Simulation summary

crystal; space group; theory; atomic volume [Å3/atom]
In9Cr4Pr11; #65; PBE; 27.7